Computed values

orthorhombic SrB₂O₄ (Pbcn) by HSE06 -> theoretical bandgap 6.83 eV
ZrV2O7 (Pa-3) by r²SCAN+U -> net magnetization 0.00 Bohr magnetons per atom
Mg3HgTe4 (P-43m) by HSE06 -> theoretical bandgap 1.99 eV
tetragonal CuSbAs₂ (I4̄2d) by HSE06 -> theoretical bandgap 0.00 eV
trigonal Mg₃As₂ by HSE06 -> theoretical min. direct gap 1.73 eV; vs experiment: Mg3As2 (cubic, Ia-3): band gap 2.6 eV
rhombohedral Ti₂NbMo₂ (R3̄m) by r2SCAN -> E_f -0.11 eV per atom
monoclinic FeRhS₄ (P2₁/c) by derived from the RPA on formation and cohesion (on r²SCAN's orbitals) -> −ΔH_f per unit mass (RPA) 0.963 kJ/g
triclinic Hf₁₅SiO₃₂ (P1) by r²SCAN+rVV10 -> cell volume per atom 11.3 Å³/atom
tetragonal LuIn (P4/mmm) by r2SCAN -> cell volume per atom 24.5 Å³/atom
beta-Na2S2 (P63/mmc), (10-10) surface by r²SCAN+rVV10 -> valence band maximum below the vacuum level 3.27 eV
tetragonal LiY₂AlO (P4/mmm), (211)-oriented surface by r2SCAN -> surface energy γ 1.33 J m⁻²
monoclinic AgIr(SO₄)₂ (C2/m) by r²SCAN+rVV10 -> mass per unit volume 5.59 g/cm^3, energy relative to the most stable decomposition products -4 meV/atom, cohesive energy (E_coh) 4.42 eV per atom
Mg3IrO6 (R-3) by PBEsol+DMFT at 600 K -> relative DMFT spectral weight of the magnetic ions at the poorer gap edge (taken as 0 for no gap or a gap set by a wide band) 45 %
orthorhombic TaNiAs (Pnma) by r²SCAN+rVV10 -> net magnetization 0.00 Bohr magnetons per atom
Mg3O2(OH)2 (P-3m1) by HSE06 -> theoretical min. direct gap 5.99 eV
monoclinic ordered Ta₀.₅Nb₀.₅O₂ (P2₁) by HSE06 -> theoretical min. direct gap 1.49 eV